DFT (r2SCAN) run on intermetallic Ti₂CrRh [P4/mmm, #123] finished: unscreened free-carrier plasma energy ħω_p = 4.21 eV, lowest principal unscreened plasma frequency = 4.10 eV, position of the lowest plasmon resonance = 10.05 eV, solar absorptance of an opaque sample = 40 %, VLT (10 nm film) = 19 %, width of the hyperbolic region = 0.00 eV
DFT (r2SCAN) run on intermetallic Ho₆Ni₂Ga [Immm, #71] finished: formation energy from the elements = -0.4 eV/atom
r2SCAN+rVV10 run on C₁₀H₁₀OS [P1̄, #2] finished: formation energy from the elements = 0.0 eV/atom
r2SCAN+rVV10 run on BaSr₂Te₃ (barium strontium telluride) [P3̄m1, #164] finished: energy spacing of the two uppermost valence bands = 0.00 eV